Calculated properties

We ran MACE-MPA-0 (machine-learned potential) on Mg2TiSiO6 (space group No. 146) (-1.2% strain applied along the [0001] axis) and found that its E_strain is 1.150 meV atom⁻¹ and its uniaxial stress (tension positive) is -3.152 GPa.